Calculated properties

* SrPt₄B [P6/mmm], substitutional palladium on the platinum site (6-fold site), 1 in every 24 substituted: r2SCAN lattice parameter along the a axis 5.545 Å, c-axis lattice parameter 7.538 Å, mean dopant–neighbour distance over the 6 closest atoms 2.807 Å, relative change in volume per atom 0.044 %
* RbKCd2As2 [P4mm], Ba substituting for Rb, 1 in 4: r2SCAN lattice parameter along the a axis 4.696 Å, c-axis lattice parameter 7.861 Å, mean dopant–neighbour distance over the 9 closest atoms 3.493 Å, relative change in volume per atom 0.356 %
* HfSn₂SiO₈ [Immm]: HSE06 lattice parameter along the a axis 6.141 Å, unit-cell edge length b 6.529 Å, c-axis lattice parameter 6.641 Å
* Au₅Cu₂ [C2/c]: r2SCAN lattice parameter along the a axis 12.82 Å, unit-cell edge length b 4.771 Å, c-axis lattice parameter 7.332 Å, density ρ 16.50 g/cm^3, mean distance to the closest neighbouring atom 2.712 Å, β angle of the conventional unit cell 93.86 °